amorphous Ga2O3, Ga atom (bonded to 4 O at 1.84 to 1.90 Å), defect-free, quenched sample 3 by DFT-r2SCAN (remark: such values missed their lab check; a learned potential made the glass; the sign means little, as η is near 1) => ⁷¹Ga quadrupolar coupling constant C_Q 15.3 MHz, η<sub>Q</sub> 0.92
a-InGaZnO<sub>4</sub>, Ga atom (bonded to 4 O; 2.60 Å from the defect) at an O vacancy holding one H (charge +1; as H on metal; the missing O was bonded to 1 In, 1 Ga and 1 Zn; nearest metals Zn at 1.9 Å, Ga at 2.0 Å, In at 2.2 Å, Ga at 2.6 Å and Ga at 2.9 Å) by LAK on r2SCAN geometries (remark: such values missed their lab check; a learned potential made the glass; the sign means little, as η is near 1) => ⁷¹Ga quadrupolar coupling constant C_Q -14.9 MHz
In-Ga-Zn oxide (amorphous, 1:3:2 metal atomic ratio), Ga atom (neighbours O at 1.84, 1.89, 2.03 and 2.13 Å; H at 1.62 Å; nearest metal Zn at 2.83 Å; 1.62 Å from the defect) at an O vacancy holding one H (charge +1; as H on metal; the missing O was bonded to 3 Ga and 1 Zn; nearest metals Ga at 1.8 Å, Ga at 2.2 Å, Ga at 2.3 Å, Zn at 2.3 Å and Ga at 2.9 Å) by LAK on r2SCAN geometries (remark: such values missed their lab check; a learned potential made the glass; the sign means little, as η is near 1) => ⁷¹Ga quadrupolar coupling constant C_Q 21.3 MHz, η<sub>Q</sub> 0.92
In-Ga-Zn oxide (amorphous, 1:2:1 metal atomic ratio), Ga atom (bonded to 4 O at 1.81 to 1.90 Å), quenched sample no. 3, free of defects by HSE06 on r2SCAN geometries (remark: such values missed their lab check; a learned potential made the glass) => ⁷¹Ga quadrupolar coupling constant C_Q -27.1 MHz
amorphous In-Ga-Zn oxide (In:Ga:Zn = 1:1:4), Ga atom (bonded to 4 O; 3.91 Å from the defect) at interstitial H (charge -1; as a hydroxyl; nearest metals Zn at 2.4 Å, Zn at 2.6 Å, Zn at 2.6 Å, Ga at 2.7 Å and In at 2.7 Å) by LAK on r2SCAN geometries (remark: such values missed their lab check; a learned potential made the glass; the structure isn't a minimum in HSE06; it may ionize in a larger cell; metals trap two of the electrons, and in HSE06 such forms are almost never as stable as charge +1; the sign means little, as η is near 1) => ⁷¹Ga quadrupolar coupling constant C_Q 10.1 MHz
Ga-Zn-O in the amorphous phase (Ga:Zn at. ratio 2:1), Ga atom (bonded to 4 O; 3.48 Å from the defect) at an O vacancy (charge +2; the missing O was bonded to 3 Ga; nearest metals Ga at 2.0 Å, Ga at 2.2 Å, Ga at 2.4 Å, Zn at 3.1 Å and Ga at 3.1 Å) by LAK on r2SCAN geometries (remark: such values missed their lab check; a learned potential made the glass) => ⁷¹Ga quadrupolar coupling constant C_Q 16.7 MHz